Calculations on TeF6 (Im-3m, No. 229) (8 GPa) with HSE06+D3 yield an average volume per atom of 14.0 Å3/atom.